Computed values

## Fe2PtNiN (P4/mmm), at 10 GPa
WC results
net moment: 1.2 μB/atom

## tetragonal AlCoCu₃ (I4mm, tetragonal)
DFT (PBEsol) results
lattice constant a: 2.921 Å
lattice constant c: 13.68 Å
density: 7.870 g/cm³
mean distance to the nearest neighbour: 2.462 Å

## CdCu2O3 (Cmmm)
HISS results
density of states within about 0.2 eV of the Fermi level: 0.226 states/eV per atom

## rhombohedral CoIrSi₂W₂ (R-3m, rhombohedral)
DFT (r2SCAN) results
volume: 16 Å³/atom

## tetragonal AlCoIrMn (P4/nmm, tetragonal), uniaxial strain ∥ [001]: +0.8%
MS-B86bl results
net moment: 1.1 μB/atom

## trigonal PtSe₆SnTi (P3m1, trigonal), uniaxial strain ∥ [1-100]: -1%
r2SCAN+rVV10 results
reflectance at 589 nm: 43.52 %
refractive index at 589 nm: 3.753
extinction coefficient at 589 nm: 1.997
refractive index at 193 nm: 2.314
extinction coefficient at 193 nm: 2.078

## hexagonal neptunium mononitride (P6₃mc, hexagonal)
DFT-LDA results
energy of formation: -0.7 eV/atom
experimental value: NpN (Fm-3m): formation enthalpy = -305 kJ/mol (298.15 K, assessed value, from vaporisation data near 2000 K, vapour pressure measurements)

## orthorhombic Co₂FeMn₃Ni₆ (Pmm2, orthorhombic), +2% biaxial strain in (001), no Poisson relaxation
DFT (PBEsol) results
calculated band gap: 0.0 eV